| crystal | space group | system | theory | remark | apparent carrier concentration from the magnitude of the mean Hall coefficient at 295 K [×10²² cm⁻³] | Hall mobility per nm of mean free path at 295 K [cm²/Vs] |
|---|---|---|---|---|---|---|
| tetragonal intermetallic Hf2Pd | I4/mmm, #139 | at the r2SCAN equilibrium geometry | HSE06 + Boltzmann transport with a constant mean free path | the same calculation in r2SCAN missed its lab check | 4.29 | 1.21 |